According to DFT (PBEsol), Rb2SiSb2 (No. 72) has an electron effective mass m* of 0.78 m0. According to HSE06 hybrid DFT, GaInTe2 (No. 23) (at 1 GPa) has a calculated direct gap Eg,dir of 0.319 eV. At the RPA@r2SCAN level, lithium scandium oxide (LiScO2) (No. 166) shows a formation energy from the elements of -3.1 eV per atom. According to HLE16, SiP2O6F2 (No. 147) (+1.5% biaxial (0001) strain at constant perpendicular cell length) has a calculated VBM–CBM gap of 7.0 eV.